Computed values

gaseous 1,4-C6H4F2⁺ (doublet, cation of: 1,4-difluorobenzene) was studied in ωB97X-D3(BJ), where its bond length r(C-F) equals 1.296 angstrom, its r_min(C–C bond) equals 1.359 angstrom, its largest bonded C–C distance equals 1.421 angstrom and its bond length r(C-H) equals 1.084 angstrom.